Calculated properties

Crystal  Space group  Case  Theory  net spin moment [μ_B/atom]
CoAgAl2  P4/mmm, #123  spins ferromagnetic  PBE  0.13
Ba2ZrMoO6  Fm-3m, #225  -1.2% uniaxial strain along [111]  LDA  0.00
Gd2Pd7P4  Pmn21, #31  -  PBE+U  1.10
MnFeNi6  P4/mmm, #123  -  LAK  1.40